Calculated properties

C2H10Cl4N2Zn (P212121) by r2SCAN+rVV10 → average net Bader charge per N atom -1.13 e, average net Bader charge per H atom 0.33 e, average net Bader charge per Zn atom 1.16 e, average net Bader charge per C atom 0.30 e, average net Bader charge per Cl atom -0.69 e